First-principles data

Ca4MgTe5 in Immm, no. 71 by GGA-PBEsol → directional harmonic mean hole mass ⟨1/m_h*⟩⁻¹ 0.338 m_0, polycrystalline shear modulus in the Voigt-Reuss-Hill approximation 25.66 GPa, modulus of elasticity (Hill average) 63.94 GPa, maximum zone-centre phonon frequency ω_max of the modelled cell 214.1 cm⁻¹, VRH Poisson's ratio 0.246, aggregate compressional wave velocity V_P 4.097 km s⁻¹